Calculated properties

With revPBE, we obtain for the neutral F<sub>i</sub> defect in O1 Zn1 (F-43m, cubic) (32-atom supercell, Zn-rich conditions) (remark: doubtful: it includes the strain energy of another functional's geometry) a formation energy of 0.7 eV. With GGA-PBE, we obtain for the Cl6 Tl2 W1 (110) surface (Fm-3m, cubic) (10.7 Å slab) a mean distance to the nearest neighbour of 2.586 Å, a distance between the film's outermost nuclei of 10.35 Å and a shortest distance between two atoms of 2.357 Å. Calculations on Al substituting for Mg (next to 1 Se and 3 Te) in Mg3SeTe2 (Imm2) (1 in 15) with HSE06 (remark: doubtful) yield a net spin moment of the cell of 1 μB. Calculations on NaCl-type BaS with B3LYP yield a calculated widest gap near the Fermi level of 3.547 eV and a calculated gap between filled and empty levels of 3.547 eV. When it is measured, the band gap is 3.78 eV (rock salt, indirect). Calculations on ScZnAlO4 (R3m) with SevenNet-0 (machine-learned potential) yield a formation energy of -2.8 eV per atom. Calculations on Zn substituting for Ga (4-fold site) in Ga3Te4 (Fd-3m) (16.7% Zn) with r²SCAN yield a density of states within about 0.4 eV of the Fermi level of 0.204 states/eV per atom. With HSEsol, we obtain for a sheet of 1T-SnSe<sub>2</sub> (P-3m1, trigonal) (thickness 1 layer) an electron affinity of 5.2 eV. Experiment gives SnSe2 (P-3m1) an electron affinity of 5.18 eV (n-type). Calculations on a sheet of Si4H (with F for the outermost H) with GGA-PBE yield an electron affinity of 5.8 eV.